At the r2SCAN meta-GGA level, a (210)-oriented surface of MnTa [Pm3̄m, No. 221] (treated as non-magnetic) shows a surface energy of 3.68 J/m².
According to r2SCAN meta-GGA, the (100) surface of LaRuH6 [P2/c] (remark: perhaps lowered by a distortion) has a surface energy of 0.06 J/m².